Within r²SCAN+rVV10, CsKIn2Sb8 (Pmn21) is found to have a magnetization M of 0.00 Bohr magnetons per atom.